Computed values

IrCuAl₄ (space group I422, No. 97), (100)-oriented surface, 9.0 Å thick by r2SCAN -> calculated electronic band gap 0.00 eV
TiGeO₄ (space group P2₁/c, No. 14) by r2SCAN0 -> calculated electronic band gap 4.27 eV
orthorhombic ZnGeN2 (space group Pna21), (010) surface, 9.7 Å film by revPBE -> calculated electronic band gap 1.57 eV; vs experimental value: bulk ZnGeN2 (orthorhombic, Pna21): band gap = 3.3 eV (direct)
Pb2SnO3 (space group P21/m), sheet, 2 layers by HSE06@PBE -> calculated electronic band gap 2.02 eV